Calculated properties

r2SCAN gives the (100) facet of Ga3AlP4 (gallium aluminum phosphide) [P-43m, No. 215] (outermost layer a half layer of Ga, subsurface 2 P) an empty surface states below conduction bottom of 0.63 eV and a tensile surface stress averaged over directions of -0.2 N/m.